Computed values

rock-salt TaC in Fm-3m, N migration by the vacancy mechanism, path: the lowest for long-range travel, on C's site, paired with a vacancy of C by r²SCAN (remark: not checked against measurements) -> diffusion barrier 3.68 eV
rhodium in Fm$\bar{3}$m, cubic, F randomly substituted for Rh, defect-to-lattice-site ratio 12.0:100 by GGA-PBEsol (remark: the lattice partly rebuilt itself on relaxing) -> g(E$_{F}$), electronic density of states per atom at the Fermi level 1.2 states/(eV atom)
rock-salt magnesium oxide, H-B pair (H$_{\mathrm{i}}$–B$_{\mathrm{Mg}}$), charge +1, spin 1/2, about Cs symmetry, nucleus: Mg with 6 O at 2.03 to 2.12 Å and 1 B at 2.52 Å, 2.52 Å from the atom with the most spin, mean of 2 alike by HSE (remark: this charge is never the stable one) -> C$_{Q}$(²⁵Mg) -0.82 MHz, ∫(ρ↑ − ρ↓) dV over the atom's Voronoi cell 0.003 electrons, atomic s spin population ρ$_{s}$ (PAW sphere) 0.001 electrons
amorphous InGaZnO4 of low density (5.24 g/cm³), O atom (neighbours Ga at 1.81 Å (which has 4 O), In at 2.06 Å (5 O), In at 2.11 Å (6 O); 2.13 Å from the defect) at an O vacancy (charge +2; the missing O was bonded to 1 In, 1 Ga and 1 Zn; nearest metals Ga at 2.4 Å, In at 2.5 Å, Zn at 2.6 Å, Ga at 2.8 Å and Zn at 3.3 Å) by LAK with a full core hole on r2SCAN geometries (remark: such values missed their lab check; a learned potential made the glass) -> shift in the O K-edge absorption threshold with respect to the same atom without the defect 0.71 eV, shift of the intensity-weighted mean energy of the O K-edge absorption vs. the same atom with the defect absent -0.05 eV